Simulation summary

scalar-relativistic LDA gives a single gas-phase pair of neutral K and Ru atoms (lowest electronic state found, classical scattering, repulsive part of the potential, vs. center-of-mass energy) (remark: not checked against measurements) a σm at 100 eV of 3.80 Å², a σm at 300 eV of 2.38 Å², a σm at 1000 eV of 1.29 Å² and a σm at 3000 eV of 0.636 Å². PBE0-D3(BJ) predicts that gaseous CoI2 (remark: spin-orbit coupling is treated only roughly) has an electric dipole moment of 0.00 D, a HOMO eigenvalue of -7.90 eV, a computed HOMO–LUMO gap of 4.06 eV, a ZPE of 3.6 kJ mol⁻¹, an absolute entropy at 298 K (standard state) of 321 J/(mol K) and a harmonic wavenumber of the strongest infrared band of 350 cm⁻¹. G₀W₀@r2SCAN + r2SCAN relaxation energies predicts that a B atom occupying a Zr lattice site in ZrO₂ [Pca2₁, orthorhombic] (remark: the carriers may be the host's own; a charge may not be stable; the host's gap may be too narrow; the carriers probably lie mostly on the host's atoms; not converged with the cell's size; not checked against measurements) has a (+3/+2) level relative to the valence band maximum of 0.89 eV. rev-vdW-DF2 predicts that the H-transfer step from adsorbed CHNH to the Co(0001) surface, CHNH* → CNH* + H* (remark: not checked against measurements) has a ΔrE for separately adsorbed species of 0.11 eV. DFT-PBEsol gives the band of the antisymmetric B-H stretch of BH2 bonded to two Ge (one mode per cell) at the reacting site after the step BH3(g) → BH2* + H* (at the two atoms of one dimer (bare Ge and bare Ge)) on clean Si(001)-(2×1) surface (supercell cross-section 2.4 nm²) (remark: the product may have lower forms) a mean length of the bonds involved in the stretch of 1.210 Å. r2SCAN+rVV10 gives the reaction Cl* + H* → HCl(g) (recombinative desorption) at neighbouring atoms of two dimers in one row (Si-Cl and Si-H) on Si-monolayer-covered Ge(001)-(2×1), H-terminated except at the reaction site (periodic surface cell, 2.56 nm²) (remark: this method missed its lab check on barriers; a state with two lone dangling bonds may have a lower, spin-polarized form; the saddle may be that of another motion) an activation barrier of 2.97 eV, an activation energy of the reverse reaction starting from the adsorbed products of 0.01 eV and an overall activation energy, largest rise from any state to a later one, with desorption included of 3.14 eV. LAK + Boltzmann transport with a constant mean free path gives InTi₂C [P6₃/mmc, hexagonal] (r2SCAN-optimized geometry) (remark: the same calculation in r2SCAN missed its lab check; the mean Hall coefficient's sign depends on the scattering that is assumed; so anisotropic that a polycrystal's value can lie far from the mean) an ordinary Hall effect (OHE) coefficient in a weak a-axis magnetic field at 295 K (negative for electrons) of -2.65 ×10⁻¹⁰ m³/C, a 295 K low-field ordinary Hall coefficient (B along c, electrons negative, holes positive) of 2.97 ×10⁻¹⁰ m³/C and a direction-averaged initial slope dρ_H/dB of the ordinary Hall resistivity at 295 K (negative if electron-like) of -0.774 ×10⁻¹⁰ m³/C. HSE06-D3(BJ) on r2SCAN+rVV10 geometries gives double-layer InSe with no interlayer rotation at the halfway point of the slip between AbbA BccB and AbbA CaaC stacking orders (with -4% biaxial strain applied, stacking notation starts at the bottom, capitals mark anions) (remark: not checked against measurements; sensitive to the layer spacing, which this method didn't relax) an E_rel (reference: AbbA BccB stacking) of 23.02 meV per unit cell. r2SCAN+rVV10 predicts that an O atom (in C2F3O2; bonded to C) of reacted CF3COOH (split into C2F3O2 (on Si) and H (on N)) on Si₃N₄ (amorphous, 4.3 NH₂ + 4.3 NH per nm²) (surface coverage 0.86 nm⁻²) (remark: one small patch, and a learned potential made the glass; the surface is metastable, as it has a lower form; other products may be lower) has a d_O-C of 1.20 Å and a vertical offset Δz from the highest non-H atom of the pre-adsorption surface of 1.1 Å. transition-state theory on optB88-vdW//r2SCAN+rVV10 predicts that the reaction C4H12NOSi* + H2O → C4H13NOSi + OH* at a full inhibitor layer of bis(dimethylamino)dimethylsilane (bound by SiMe2(NMe2)2 + H* → SiC4H12N* + C2H7N; 1.7 per nm²) on a-HfO₂ with a surface OH coverage of 6.7 per nm² (lateral cell area 1.19 nm², under 10 Pa of gas) (remark: r2SCAN+rVV10 missed its lab check on layers' densities and losses; one patch of a glass that a learned potential made) has an Ea(from adsorbed state, 250 °C) in the Arrhenius rate law of 0.47 eV, a log k (base 10, k in s⁻¹) for the surface reaction from the adsorbed state at 250 °C of 7.3, a log10(k_rev/s⁻¹) at 250 °C of 13.0, a −kB d ln k_des/d(1/T) of the gaseous product at 250 °C of 1.14 eV, a log10 k in s⁻¹ for the product desorption step at 250 °C of 8.2 and a log10 of the fraction of impinging molecules that react at 250 °C of -8.0. DFT-r2SCAN predicts that an Rh atom inserted into amorphous Ta₂N (optimized from starting points in the largest free-volume pockets, avg. over sites) (remark: not checked against measurements; a learned potential made the glass) has an incorporation energy with respect to bulk Rh of -0.76 eV. PBEsol ΔSCF on r2SCAN+rVV10 geometries gives a Si atom (in C3H7Cl2Si; bonded to C and 2 Cl, and to O of the surface) of the adsorbed product of the step O-H* + Si(nPr)Cl3 → O-Si(nPr)Cl2* + HCl on amorphous SiO₂ surface at a coverage of 4.1 OH per nm² (surface coverage 0.69 nm⁻²) (remark: its lab check passed, but had no case like this; one small patch, and a learned potential made the glass; the surface is metastable, as it has a lower form; the product may have lower forms) a Si 2p3/2 BE (vs. E_vac of the adsorbate-free surface, one-point calibration to experiment) of 108.28 eV and a Si 2p3/2 relative binding energy (substrate line set to zero) of -0.31 eV. DFT-PBEsol gives Cu cluster with 4 atoms on Ti(0001) (most stable isomer not lying flat on the surface) (remark: the program warned about an electronic state; the slab's magnetism may be an artefact) a d_min(Cu-Cu) in the cluster of 2.39 Å, a nearest-neighbour distance to surface Ti of 2.49 Å, a cluster net spin magnetic moment from Hirshfeld analysis of 0.0 μB and a cluster–support adhesion energy, E_adh (gas-phase cluster fixed in the adsorbed geometry as reference, positive for binding) of 8.81 eV. DFT-HSE06 predicts that the S adatom on free-standing penta-PdS₂ monolayer (remark: a hybrid suits the metal reservoir poorly; not checked against measurements) has an E_f (q = 0) vs. α-S of 0.85 eV, an energy of formation when neutral, sulfur-rich environment of 0.85 eV and an energy of formation when neutral, palladium-rich environment of 1.49 eV. r2SCAN+rVV10 gives tetragonal (P42/nmc) HfO2 with Sc on 12.5% of the cation sites and F on 6.25% of the anion sites (stress-free, one quasi-random Hf28Sc4O60F4 cell) (remark: the tetragonal cell is distorted, and is tetragonal only on average) an effective CN of F of 2.5 and an average bond distance of F to its bonded neighbors of 2.161 Å. optB88-vdW//rev-vdW-DF2 predicts that Ir₃Si [I4/mcm, tetragonal] has an E_f of -0.31 eV per atom. When Ir3Si (I4/mcm) is measured, the formation enthalpy is -36.7 kcal/mol, or -0.398 eV/atom (298 K). PBEsol on r2SCAN geometries predicts that random hcp Ti₀.₉₁₇Al₀.₀₈₃ at half of a 1/3[11̄00] displacement on (0001) (no segregation) (remark: not checked against measurements) has a generalized stacking fault energy (GSFE) of 281 mJ/m². rev-vdW-DF2//r2SCAN+rVV10 predicts that AlCl3 adsorbed on bare 4H-SiC(11-20) (coverage 0.93 per nm², intact) (remark: the same calculation in r2SCAN+rVV10 missed its lab check) has a ΔE_ads relative to ½ Al₂Cl₆(g) of -2.74 eV. r2SCAN with semicore states predicts that an In atom (bonded to 6 O at 2.10 to 2.28 Å) in amorphous multicomponent oxide with In, Ga and Zn cations in a mole ratio of 3:1:1 (quenched sample no. 3, free of defects) (remark: such values missed their lab check, which had only other elements; a learned potential made the glass) has a ¹¹⁵In NMR quadrupolar coupling parameter C_Q of -222 MHz. HSE06 on r2SCAN geometries gives an O atom (bonded to 2 Ga and 1 Zn; 3.31 Å from the defect) at an O vacancy holding one H (charge -1; as H on metal; the missing O was bonded to 1 In, 1 Ga and 2 Zn; nearest metals Ga at 1.5 Å, Zn at 1.9 Å, Zn at 2.6 Å, In at 2.7 Å and Ga at 3.6 Å) in amorphous multicomponent oxide with In, Ga and Zn cations in a mole ratio of 1:3:2 (remark: such values missed their lab check; a learned potential made the glass; it may ionize in a larger cell; metals trap two of the electrons, and in HSE06 such forms are almost never as stable as charge +1) an oxygen-17 quadrupolar coupling C_Q of 3.43 MHz. transition-state theory on optB88-vdW//r2SCAN+rVV10 gives tricarbonyl(1,3-cyclohexadiene)ruthenium adsorbed on a full inhibitor layer of butylphosphonic acid (bound by BuPO3H2 → PC4H10O3* + ½ H2; 5.7 per nm²), less one molecule per cell, on clean (0001) surface of ruthenium (simulation cell cross-section 1.57 nm²) (remark: not checked against measurements; the reference layer relaxed to a lower form; with estimated vibrations) a base-10 logarithm of the rate constant for desorption of the intact molecule in s⁻¹ at 150 °C of 11.1 and a base-10 logarithm of the rate constant for desorption of the intact molecule in s⁻¹ at 250 °C of 12.4. DFT-HSE06 predicts that Re on In's site in bixbyite In2O3 [Ia-3] (in its lowest form at each charge) (remark: not checked against measurements) has a (+3/+2) level relative to the valence band maximum of 1.54 eV. PBE0-D3(BJ) predicts that the gas-phase reaction SiMe3(NHEt) → SiHMe3 + HN=CHMe (remark: not checked against measurements) has an enthalpy of activation at 298 K (one step) of 317.6 kJ mol⁻¹ and an entropy of activation at 298 K and 1 bar (one step) of -18 J/(mol K). r2SCAN+rVV10//rev-vdW-DF2 predicts that the reaction N2H4* + O* → NH2NH* + OH* on Mo(110) precovered with 10.7 O per nm² (1.12 nm² cell) (remark: not checked against measurements; the layer has a lower arrangement that the search missed) has a ΔrE for separately adsorbed species of -0.30 eV. RPBE//rev-vdW-DF2 gives the dissociation of adsorbed CHNH into adsorbed HCN and H on the Ni/Si-terminated NiSi(111) surface a forward activation barrier from the adsorbed reactant of 1.28 eV. transition-state theory on ωB97M-V//PBE0-D3(BJ) gives the gas-phase reaction Rh(acnac)3 + NH3 → Rh(NH2)(acnac)2 + Hacnac (acnac: 4-methylamino-3-penten-2-onato) (remark: not checked against measurements; the saddle lies below the separated products; the barrier from the reactants' complex may be much higher) a log10(k′/s⁻¹), with k′ the pseudo-first-order rate constant at 100 Pa co-reactant and 200 °C of -6.0, a log10(k′/s⁻¹), with k′ the pseudo-first-order rate constant at 100 Pa co-reactant and 300 °C of -3.1 and a log10(k′/s⁻¹), with k′ the pseudo-first-order rate constant at 100 Pa co-reactant and 400 °C of -2.1. vdW-DF2 predicts that atomic bromine adsorbed on the clean (111) facet of Ir (coverage of 0.98 nm⁻²) has a min. d(Br–Ir), adsorbate Br to surface Ir of 2.75 Å. HSE06 on r2SCAN geometries gives an In atom (neighbours O at 2.05, 2.06, 2.12, 2.16 and 2.20 Å; nearest metal Zn at 3.10 Å; 5.12 Å from the defect) at an O vacancy (charge +1; the missing O was bonded to 1 Ga and 2 Zn; nearest metals Ga at 1.5 Å, Zn at 1.8 Å, Zn at 2.1 Å, Zn at 3.4 Å and Ga at 3.6 Å) in amorphous InGaZnO4 of low density (5.24 g/cm³) (remark: not checked against measurements; a learned potential made the glass; this method's Ga and In couplings were 30 to 70% too small in two measured radicals; the isotropic part lacks core polarization; this form is never the stable one in HSE06) an A_iso(¹¹⁵In) of 80.0 MHz, a smallest-magnitude principal value of the ¹¹⁵In hyperfine tensor of 77.0 MHz, an intermediate-magnitude principal value of the ¹¹⁵In hyperfine tensor of 78.0 MHz and an A_max(¹¹⁵In) (hyperfine principal value of largest magnitude) of 85.0 MHz. B3LYP-D4/C-PCM predicts that the first intermediate in the aqueous cleavage of the Si-Si bond of SiH2(OH)-SiH3 (a cluster model of silicon) by OH⁻ (3 further explicit waters, etchant at 1 mol/L, associative path; at this point: adduct) has a Si–Si distance to the leaving group of 2.370 Å. RPBE//rev-vdW-DF2 gives an adlayer of CHC on Al/Rh-terminated RhAl(110) (1.01 nm² cell) (remark: not checked against measurements; the surface itself rearranges; lies above a mixture of thinner and denser layers in rev-vdW-DF2) a ΔEf per adsorbate at 9.9 nm^-2 vs. CH₄(g) and H₂(g), mean of 4.82 eV. RPBE on rescaled r2SCAN geometries gives a freestanding 1.84 nm thick membrane with (100) surface orientation, made of ScAl₃ [Pm3̄m, cubic] (conduction along [010] at 300 K, 9 layers of atoms, each face ending in aluminum) (remark: not checked against measurements) a width-normalized ballistic conductance at ΔEF = -0.2 eV of 13.5 G₀/nm, a width-normalized ballistic conductance at ΔEF = -0.1 eV of 12.5 G₀/nm, a width-normalized ballistic conductance at ΔEF = +0.1 eV of 10.9 G₀/nm and a width-normalized ballistic conductance at ΔEF = +0.2 eV of 11.7 G₀/nm. ωB97M-V/SMD//B3LYP-D4 with 12 explicit outer waters predicts that the reaction [Ru(H₂O)₆]³⁺ + C₃H₆NO₂⁻ ⇌ [Ru(C₃H₆NO₂)(H₂O)₄]²⁺ + 2 H₂O in aqueous solution (ligand, in any protonation state: β-alaninate) (remark: this method missed its lab check; the method's mean absolute error on like measurements is 1.8 log units) has a lg K for complex formation at 25 °C of 15.4 and a standard reaction free energy ΔG° at 25 °C of -87.8 kJ mol⁻¹.